Calculated properties

EuFeGe3 in I4mm, no. 107 was studied in PBEsol+U, where its N(E) within ~0.2 eV of E_F equals 0.754 states/eV per atom, its DOS spin polarization near E_F equals 8.22 % and its maximum atom-resolved spin moment equals 6.677 μ_B.

Within DFT (LDA), TaCr2Mn in F-43m, no. 216 (+2.4% biaxial strain in the (111) plane) is found to have a N(E) within ~0.2 eV of E_F of 0.724 states/eV per atom and a ⟨v_F⟩ of 2.267 10⁵ m/s.

Within DFT (r2SCAN), Au2In2BiSb in P-4m2 (+1% biaxial strain in the (001) plane) is found to have a N(E) within ~0.2 eV of E_F of 0.341 states/eV per atom, an energy difference ΔE with respect to the unstrained lattice of 1.416 meV/atom and a mean in-plane stress σ_∥ (positive = tensile) of 0.923 GPa.

Within LDA (VWN), Heusler VNi2Sn in Fm-3m, no. 225 is found to have a N(E) within ~0.2 eV of E_F of 1.221 states/eV per atom, a ⟨v_F⟩ of 1.933 10⁵ m/s, a DOS spin polarization near E_F of 45.75 % and a maximum atom-resolved spin moment of 0.507 μ_B.

Within PBEsol+D3, SnGe3C2 in P3m1 (-0.8% biaxial strain in the (0001) plane) is found to have a N(E) within ~0.2 eV of E_F of 0.138 states/eV per atom.

Within DFT-PBEsol, CaMgPd6 in P4/mmm, no. 123 is found to have a N(E) within ~0.2 eV of E_F of 0.927 states/eV per atom, a modulus of rigidity (Hill average) of 42.65 GPa, an E_VRH of 115.6 GPa, an elastic stiffness c11 of 163.7 GPa, an elastic stiffness c12 of 116.6 GPa and an elastic stiffness c13 of 117.8 GPa.

Within vdW-DF-cx, Zr2TaIr in P42/mmc, no. 131 (on the lattice of Ti2TaIr) is found to have a N(E) within ~0.2 eV of E_F of 0.761 states/eV per atom.

Within rSCAN, MgCuPd2 in P4/mmm, no. 123 (remark: doubtful) is found to have a N(E) within ~0.2 eV of E_F of 0.270 states/eV per atom.

LaAg2Ga2 in I4/mmm, no. 139 was studied in r²SCAN+SOC, where its N(E) within ~0.2 eV of E_F equals 0.496 states/eV per atom.

WPt3 in P63/mmc, no. 194 was studied in DFT (r2SCAN) (remark: doubtful), where its N(E) within ~0.2 eV of E_F equals 0.554 states/eV per atom.

Within hybrid DFT (HSE06), TaIrRhZn in I-4m2 is found to have a N(E) within ~0.2 eV of E_F of 0.226 states/eV per atom and a ⟨v_F⟩ of 8.646 10⁵ m/s.

Sc4AsP2Te in Cmmm, no. 65 was studied in r²SCAN+SOC, where its N(E) within ~0.2 eV of E_F equals 0.258 states/eV per atom.

CaC2-type YC2 (+2% biaxial strain in the (001) plane) was studied in rSCAN, where its N(E) within ~0.2 eV of E_F equals 0.249 states/eV per atom, its ⟨v_F⟩ equals 9.508 10⁵ m/s, its energy difference ΔE with respect to the unstrained lattice equals 8.399 meV/atom and its mean in-plane stress σ_∥ (positive = tensile) equals 4.758 GPa.

V6CuPd in Pm-3, no. 200 was studied in BEEF-vdW, where its N(E) within ~0.2 eV of E_F equals 1.572 states/eV per atom.

VNi2Ag in P4/mmm, no. 123 was studied in vdW-DF2, where its N(E) within ~0.2 eV of E_F equals 1.099 states/eV per atom.

TaWCu2 in Pm was studied in HSE03, where its N(E) within ~0.2 eV of E_F equals 0.457 states/eV per atom and its ⟨v_F⟩ equals 4.429 10⁵ m/s.